First-principles data

Q: What does DD-r2SCAN give for an interstitial Ni atom in monoclinic HfO2 (space group P21/c) (spin magnetic moments of 1 and 0 μB in charge states +1 and 0, respectively) (remark: a lower electronic state was found; other motions may carry the capture; one vibration describes it poorly; the host also self-traps holes; such barriers missed their lab check, and real ones can be far lower)?
A: The Marcus capture barrier (hole capture at charge 0) is 1.44 eV.